First-principles data

crystal  space group  system  theory  remark  ¹¹⁵In nuclear quadrupole coupling constant [MHz]  net unpaired spin inside the atomic Voronoi polyhedron [electrons]
bixbyite diindium trioxide  -  N(O)–F(i), charge -1, spin 1/2, about C1 symmetry, nucleus: In with 5 O at 2.11 to 2.24 Å and 1 N at 2.19 Å, 2.19 Å from the atom with the most spin  DD-PBE0 on HSE06 geometries  a lower, rearranged state exists  208  -0.003
monoclinic indium gallium zinc oxide  P2/m  Zn(In) defect, Ga and Zn ordered in rows, charge 0, spin 1/2, on the In site with 6 O at a mean 2.19 Å, about C2h symmetry, nucleus: In with 6 O at 2.16 to 2.23 Å, 2.18 Å from the atom with the most spin, mean of 4 alike  r2SCAN on HSE06 geometries  -  132  -0.001